Computed values

bare monoclinic ZrO2(-111), reaction ZnEt* → Zn* + Et* (further dissociation; following ZnEt2 → ZnEt* + Et*; the grafted Zn is bonded to one O of the surface), 1.33 nm² cell; RPBE//r²SCAN+rVV10 (remark: not checked against measurements; the saddle may be that of another motion); reaction barrier: 2.51 eV; reverse barrier: -0.08 eV; effective energy barrier (largest climb from any state to any later state on the path): 2.59 eV
clean (110) surface of NiAl, etch step CH3Cl(g) → CH3 (on 1 Al) + Cl (on 1 Al and 2 Ni) (CH3Cl breaking its C-Cl bond), 0.92 nm² cell; RPBE//r²SCAN+rVV10 (remark: not checked against measurements); activation energy from the adsorbed state: 0.95 eV; ETS relative to the separated reactants: 1.07 eV; reverse barrier: 1.29 eV; overall activation barrier (maximum energy increase from any state to a subsequent one): 1.07 eV
bare (101̄0)-oriented wurtzite ZnO substrate, reaction ZnEt2 → ZnEt* + Et* (dissociative adsorption), 1.34 nm² cell; rev-vdW-DF2//r²SCAN+rVV10 (remark: r2SCAN+rVV10 missed its lab check on barriers; a lower path may exist); activation energy from the adsorbed state: -0.05 eV; TS energy vs. separated reactants: -1.40 eV; effective energy barrier (largest climb from any state to any later state on the path): 0.11 eV
β-Si3N4(0001) with 6.0 NH2 and 6.0 NH per nm², etch step (*N)2(*NH)Si(NH2) + HF(g) + MeOH(g) → (*N)2(*NH)SiF + CH3OH(g) + NH3(g) (HF replacing NH2, with MeOH as the proton's relay), 1.50 nm² cell; ωB97M-V//r²SCAN+rVV10 (remark: r2SCAN+rVV10 missed its lab check on barriers; other bonds change too); activation energy from the adsorbed state: 1.01 eV
GaN(0001)-2×2, N adatom structure, H-covered, reaction SiH2Cl2(g) + H* → SiH2Cl* + HCl(g) (exchange with a surface group; the molecule's Cl atom bonds to the surface group's H atom, and the rest of the molecule stays on the surface) at a surface N adatom, 1.05 nm² cell; rev-vdW-DF2//r²SCAN+rVV10 (remark: not checked against measurements; a higher saddle may lie on the way; the saddle covers only a later part of the step; the saddle may be that of another motion); activation barrier from the start of the path: 2.24 eV; TS energy vs. separated reactants: -0.34 eV; max(Ej − Ei) over all states i and later states j of the reaction path, including the desorbed state: 2.58 eV
amorphous hydrogenated silicon with 10 at.% hydrogen content (simulated as H₁₂Si₁₀₈), reaction Si-Si + CH3OH → Si-OCH3 + H-Si of one molecule with one Si-Si bond, at one 2.47 Å bond picked for a low transition state, with the attacked Si bonded to 4 Si, and the leaving Si to 4 Si at angles of 102°, 104° and 135° to the bond; PBE0-D3(BJ) on r²SCAN+rVV10 geometries (remark: barely checked against measurements; a learned potential made the glass; other bonds change too; probably about 0.2 eV too low, to judge by coupled cluster on molecules; the highest of 3 saddles; includes the molecule's move from another atom, where it may react more easily); activation energy relative to the molecule's lowest-energy state next to the bond: 1.06 eV
clean Ge(001)-2x1, reaction Bi (second layer) + Ge (top layer) → Bi (top layer) + Ge (second layer) (direct exchange between the top two layers; the two bonded atoms swap places directly, with no adatom or vacancy to help), 2.56 nm² cell; HSE06-D3(BJ)//r²SCAN+rVV10 (remark: not checked against measurements; its electronic state is in doubt; may be too high, as neighbouring dimers tilt alike at a saddle); reaction barrier: 0.96 eV; reverse barrier: 1.91 eV
Ge(111) with H termination away from the reaction site, reaction F* + H* → HF(g) (recombinative desorption) at two neighbouring top atoms (Ge-F and Sn-H), 1.25 nm² cell; RPBE//r²SCAN+rVV10 (remark: r2SCAN+rVV10 missed its lab check on barriers); reaction barrier: 1.36 eV; reverse activation energy from the adsorbed products: 0.46 eV; max(Ej − Ei) over all states i and later states j of the reaction path, including the desorbed state: 1.36 eV
clean (110)-oriented AlSb surface, reaction AsH2C(CH3)3(g) → AsHC(CH3)3* + H* (dissociative adsorption; AsHC(CH3)3 goes to the Al atom and H to the Sb atom) at two bonded surface atoms (bare Al and bare Sb), 1.61 nm² cell; HSE06-D3(BJ)//r²SCAN+rVV10 (remark: r2SCAN+rVV10 missed its lab check on barriers); activation energy from the adsorbed state: 1.34 eV; TS energy vs. separated reactants: -0.08 eV; reverse barrier: 0.75 eV
clean a-Al₂O₃ surface, etch step Cl2(g) → Cl (on 1 Al) + Cl (on 1 O), with the surface's Al-O formed (Cl2 breaking its Cl-Cl bond), 1.11 nm² cell; r²SCAN+rVV10 (remark: not checked against measurements; one patch of a glass that a learned potential made); activation energy from the adsorbed state: 0.66 eV; ETS (relative to separated reactants): -0.04 eV; reverse barrier: 0.24 eV
Ge(110), with one H on each top Ge atom, etch step Br2(g) → Br (on a further Ge and a further Ge) + Br (on a further H), with the surface's Ge-Ge and Ge-H parted, which frees HBr (the first reaction of Br2 near the Ge-Ge back bond of (*Ge)(*GeH)2GeH), 1.36 nm² cell; RPBE//r²SCAN+rVV10 (remark: r2SCAN+rVV10 missed its lab check on barriers; another bond may react more easily); activation energy from the adsorbed state: 0.71 eV; ETS (relative to separated reactants): 0.66 eV; reverse barrier: 0.58 eV
α-cristobalite SiO2(101) with 4.9 single silanols per nm², etch step (*NH)2(*O)SiF + HF(g) + HF(g) → (*NH)2SiF2 + *OH + HF(g) (HF breaking the Si-O back bond, with a second HF as the proton's relay; NH in place of two of the site's O neighbours), 1.63 nm² cell; rev-vdW-DF2//r²SCAN+rVV10 (remark: r2SCAN+rVV10 missed its lab check on barriers; a higher saddle may lie on the way; the saddle covers only a later part of the step); activation energy from the adsorbed state: 1.92 eV; ETS (relative to separated reactants): 0.58 eV